Q: What does TM give for V$_5$Si in R$\bar{3}$m, #166 (remark: doubtful: the cells may differ in a second way, such as a distortion that only some of them made, so their differences needn't come from the stated change)?
A: The density of states within about 0.2 eV of the Fermi level is 0.954 states/eV per atom.

Task: estimate the HSE06 hybrid DFT result for HfVTi$_2$N$_4$ in Pmm2, #25.
Answer: density of states within about 0.2 eV of the Fermi level 0.396 states/eV per atom

Task: estimate the BEEF-vdW result for WNi$_2$ in P6/mmm, #191.
Answer: density of states within about 0.2 eV of the Fermi level 0.843 states/eV per atom and mean Fermi velocity 3.980 10⁵ m/s

Q: What does r2SCAN meta-GGA give for CaAg$_2$GeSi in I4mm, #107?
A: The density of states within about 0.2 eV of the Fermi level is 0.274 states/eV per atom, the Drude plasma energy (mean over directions) is 5.446 eV, the Drude plasma energy (in the basal plane) is 5.035 eV, the Drude plasma energy (along c) is 6.188 eV, the resistivity times mean free path, ρλ (mean over directions) is 15.48 10⁻¹⁶ Ω m² and the resistivity times mean free path, ρλ (in the basal plane) is 18.17 10⁻¹⁶ Ω m².

Task: estimate the LDA (VWN) result for Mo3AlNi2 in P3m1.
Answer: density of states within about 0.2 eV of the Fermi level 0.978 states/eV per atom

Q: What does optB88-vdW give for PdGe in P4/nmm, #129?
A: The density of states within about 0.2 eV of the Fermi level is 0.231 states/eV per atom and the mean Fermi velocity is 7.561 10⁵ m/s.

Task: estimate the HSE06 hybrid DFT result for Pb$_2$Ge$_3$C in Imm2, #44.
Answer: density of states within about 0.2 eV of the Fermi level 0.262 states/eV per atom

Task: estimate the DFT (PBEsol) result for HfTiC$_2$ in P4/mmm, #123.
Answer: density of states within about 0.2 eV of the Fermi level 0.150 states/eV per atom, shear modulus (Hill average) 186.5 GPa, Young's modulus (Hill average) 449.7 GPa, elastic constant C11 497.9 GPa, elastic constant C12 156.9 GPa and elastic constant C13 107.6 GPa

Task: estimate the OFR2 result for WAl$_5$ in R32, #155 (ε_[1$\bar{1}$00] = +3.6%, uniaxial).
Answer: density of states within about 0.2 eV of the Fermi level 0.251 states/eV per atom, energy relative to the unstrained cell 10.27 meV/atom and uniaxial stress, positive in tension 5.861 GPa

Task: estimate the mBEEF result for Zr$_2$PdSi$_2$ in P4/mbm, #127.
Answer: density of states within about 0.2 eV of the Fermi level 0.381 states/eV per atom

Q: What does GW (G₀W₀@PBEsol) give for MgAl in Pm$\bar{3}$m, #221?
A: The density of states within about 0.2 eV of the Fermi level is 0.362 states/eV per atom and the mean Fermi velocity is 13.02 10⁵ m/s.

Q: What does r2SCAN meta-GGA give for MoPd in Pmma, #51?
A: The density of states within about 0.2 eV of the Fermi level is 0.759 states/eV per atom, the mean Fermi velocity is 3.860 10⁵ m/s, the shear modulus (Hill average) is 101.5 GPa, the Young's modulus (Hill average) is 267.9 GPa, the Poisson's ratio (Hill average) is 0.320 and the longitudinal speed of sound in a polycrystal is 5.854 km/s.

Task: estimate the TM result for BaGa2Sn3 in P6/mmm (remark: doubtful).
Answer: density of states within about 0.2 eV of the Fermi level 0.472 states/eV per atom

Q: What does HISS+SOC give for BaPdCuSi in R3m, #160?
A: The density of states within about 0.2 eV of the Fermi level is 0.336 states/eV per atom and the mean Fermi velocity is 7.308 10⁵ m/s.

Q: What does SOGGA give for AlZrZn$_2$ in P4/mmm, #123?
A: The density of states within about 0.2 eV of the Fermi level is 0.471 states/eV per atom and the mean Fermi velocity is 5.747 10⁵ m/s.

Q: What does LAK give for NiAs-type ScTe (ε_[1$\bar{1}$00] = +2%, uniaxial)?
A: The density of states within about 0.2 eV of the Fermi level is 0.777 states/eV per atom.

Q: What does DFT (PBEsol) give for Mn3ZnC in Pm-3m (+2.4% biaxial strain in the (110) plane, other dimensions held)?
A: The density of states within about 0.2 eV of the Fermi level is 0.720 states/eV per atom, the spin polarisation near the Fermi level is -20.41 %, the largest spin moment on one atom is 2.181 μB and the mean in-plane stress, positive in tension is 6.049 GPa.
When unstrained Mn3ZnC (cubic, Pm-3m) is measured, the ordered moment is 1.6 μB (for Mn, ferromagnetic cubic phase, between 233 K and 380 K).

Q: What does mBEEF give for AlB$_4$N$_4$P in R3m, #160 ([11$\bar{2}$0]–[1$\bar{1}$00] shear strain: +2.4%)?
A: The density of states within about 0.2 eV of the Fermi level is 0.013 states/eV per atom.

Q: What does DFT (PBEsol) give for VZn$_7$ in Fm$\bar{3}$m, #225?
A: The density of states within about 0.2 eV of the Fermi level is 0.359 states/eV per atom, the shear modulus (Hill average) is 41.32 GPa, the Young's modulus (Hill average) is 110.2 GPa, the elastic constant C11 is 138.7 GPa, the elastic constant C12 is 95.83 GPa and the elastic constant C44 is 64.00 GPa.

Q: What does optB88-vdW give for NbRh in P4/mmm, #123?
A: The density of states within about 0.2 eV of the Fermi level is 0.854 states/eV per atom and the mean Fermi velocity is 5.915 10⁵ m/s.

Q: What does WC give for Sc$_3$InO in Pm$\bar{3}$m, #221?
A: The density of states within about 0.2 eV of the Fermi level is 0.635 states/eV per atom.

Q: What does DFT (PBEsol) give for ScSe in P$\bar{6}$m2, #187?
A: The density of states within about 0.2 eV of the Fermi level is 1.361 states/eV per atom, the mean Fermi velocity is 2.312 10⁵ m/s, the Drude plasma energy (mean over directions) is 3.782 eV, the Drude plasma energy (in the basal plane) is 3.946 eV, the Drude plasma energy (along c) is 3.429 eV and the resistivity times mean free path, ρλ (mean over directions) is 10.24 10⁻¹⁶ Ω m².

Q: What does r2SCAN meta-GGA give for VIr in I4$_1$/amd, #141?
A: The density of states within about 0.2 eV of the Fermi level is 0.877 states/eV per atom, the mean Fermi velocity is 3.291 10⁵ m/s, the Drude plasma energy (mean over directions) is 5.157 eV, the Drude plasma energy (in the basal plane) is 5.253 eV, the Drude plasma energy (along c) is 4.960 eV and the resistivity times mean free path, ρλ (mean over directions) is 8.585 10⁻¹⁶ Ω m².

Task: estimate the DFT (PBEsol) result for HfMnAu$_4$ in C2/m, #12.
Answer: density of states within about 0.2 eV of the Fermi level 0.379 states/eV per atom, spin polarisation near the Fermi level 32.20 % and largest spin moment on one atom 4.018 μB

Q: What does TM give for Cd$_4$ZnGa in P4/mmm, #123?
A: The density of states within about 0.2 eV of the Fermi level is 0.321 states/eV per atom.

Q: What does DFT (PBEsol) give for Pd2AuAl in P4/mmm?
A: The density of states within about 0.2 eV of the Fermi level is 0.301 states/eV per atom, the mean Fermi velocity is 8.021 10⁵ m/s, the shear modulus (Hill average) is 52.39 GPa, the Young's modulus (Hill average) is 143.2 GPa, the elastic constant C11 is 231.8 GPa and the elastic constant C12 is 139.2 GPa.

Task: estimate the r²SCAN+rVV10 result for HfZrSe$_2$Te$_2$ in P$\bar{3}$m1, #164 (+0.5% equibiaxial strain in (0001)).
Answer: density of states within about 0.2 eV of the Fermi level 0.197 states/eV per atom

Q: What does DFT (PBEsol) give for Zr2PdH2 in I4/mmm?
A: The density of states within about 0.2 eV of the Fermi level is 0.606 states/eV per atom, the Drude plasma energy (mean over directions) is 4.942 eV, the Drude plasma energy (in the basal plane) is 5.039 eV, the Drude plasma energy (along c) is 4.744 eV, the resistivity times mean free path, ρλ (mean over directions) is 9.552 10⁻¹⁶ Ω m² and the resistivity times mean free path, ρλ (in the basal plane) is 9.332 10⁻¹⁶ Ω m².

Task: estimate the WC result for L12 FePt3 in Pm-3m (remark: not the ground state).
Answer: density of states within about 0.2 eV of the Fermi level 1.154 states/eV per atom, mean Fermi velocity 3.033 10⁵ m/s, spin polarisation near the Fermi level -39.45 % and largest spin moment on one atom 3.157 μB
In experiments on it, the ordered moment is 3.3 μB (Cu3Au type, for Fe, 0 K, saturation moment).

Task: estimate the DFT-LDA result for TaTiPd$_2$ in P4mm, #99.
Answer: density of states within about 0.2 eV of the Fermi level 0.483 states/eV per atom and mean Fermi velocity 4.063 10⁵ m/s